DFT results

Calculations on a C_{N} center in orthorhombic Y4N2S3 (space group Pnnm) with r2SCAN with HSE06 band edges yield a number of unpaired electrons in the +3 charge state of 0.00, a number of unpaired electrons in the +2 charge state of 1, a number of unpaired electrons in the +1 charge state of 0.00 and a number of unpaired electrons in the -1 charge state of 0.00.
Calculations on pyrite-type PdF2 (111) (3 F termination above F, from the bulk band edges) with HSE yield an ionization potential (IP) of 7.71 eV.